1. Al4 Br1 Cu4 P1 Se6 (No. 216): GGA-PBEsol heat of formation -0.55 eV per atom
2. Ge3 Sr5 (001) (No. 130): r2SCAN meta-GGA work function φ 3.55 eV
3. CdInCl3 (Pnma), Na on Cd's site: the study of a defect (r2SCAN+rVV10, against HSE06's band edges, with one trapped carrier's self-interaction removed) defect formation energy at mid-gap under the most favorable growth conditions 0.02 eV
4. Ga2 In1 S4 (No. 44), start: r²SCAN: GW (G0W0@r2SCAN) computed energy band gap 3.32 eV
5. PbSb2(PO4)2(P2O7)2 (R-3): G0W0@r2SCAN computed fundamental band gap from G₀W₀ 3.47 eV
6. Ba8 O22 V7 (No. 12): r2SCAN+U (remark: the magnetic order is undecided) total magnetic moment per atom 0.19 μB per atom
7. Al2 Hg2 S4 Se6 Zn5 (No. 115): r2SCAN+rVV10 modulus of elasticity in shear 21 GPa, elastic modulus (E) 55 GPa
8. Ca2CuAlO4 (P4/mmm), (210) surface: r2SCAN meta-GGA specific surface energy 1.21 J/m2
9. Au2 Cu6 Pd4 Y1 (100) (No. 8): RPBE RPBE molecular adsorption energy of CO2 -0.70 eV
10. Ga3 Zr1 (No. 221), H_i defect: revTPSS (remark: in a cell of 8 atoms) binding energy of a single interstitial H atom -0.98 eV, V(host + one H atom) − V(host) 3.9 Å3
11. Ti3N2S (P63/mmc), (10-12) surface: r2SCAN meta-GGA work function φ 3.31 eV
12. MoTe6O6F30 (P-1): DD-r2SCANH with spin-orbit coupling lowest direct band-to-band transition energy minus band gap in DD-r2SCANH 0.00 eV
13. Al2 Co1 Cu1 (No. 225), H_i defect: r2SCAN meta-GGA (remark: in a cell of 24 atoms) binding energy of a single interstitial H atom -0.80 eV, V(host + one H atom) − V(host) 2.5 Å3
14. Au1 Cl4 H1 K6 O12 Pt2 S4 (No. 1): r2SCAN meta-GGA D_calc 3.76 g/cm3, ΔE vs. competing phases 105 meV atom⁻¹, cohesive energy (E_coh) 3.95 eV per atom
15. Sr3PbSe4 (I4/mmm): r2SCAN+rVV10 total magnetic moment per atom 0.00 μB per atom
16. As3 B1 N1 (No. 1): HSE06 hybrid DFT computed smallest direct gap 1.74 eV, computed band gap including spin-orbit coupling 1.64 eV
17. Cd2 F1 N1 (No. 141): HSE06+D3 volume 14.1 Å^3/atom
18. ZrMo2O8 (C2): r2SCAN+rVV10 heat of formation -2.48 eV per atom
19. CsMnSe2 (C2/c): r2SCAN+rVV10, with faces that a learned potential relaxed and DFT didn't 5 nm particle formation energy from slabs optimized with a machine learning potential rather than DFT -1.004 eV per atom
20. CrSnF7 (Imma), (010) surface: r2SCAN meta-GGA intramolecular bond distance in adsorbed CO 1.118 Å
21. Cu3 Nd3 Sb4 (No. 160): r2SCAN+rVV10 bulk modulus B 62 GPa
22. HoPd2Ge (Pnma), (101) surface: RPBE C adsorption energy (RPBE) 3.15 eV, RPBE-calculated adsorption energy E_ads for CH3 0.58 eV, RPBE-calculated ΔE_ads(C) − ΔE_ads(CH3) 2.58 eV
23. F8 O1 V2 (No. 15): r2SCAN+U+rVV10 modulus of elasticity in shear 18 GPa, elastic modulus (E) 44 GPa
24. Ir1 Mg2 (No. 139): r2SCAN meta-GGA bulk modulus B 85 GPa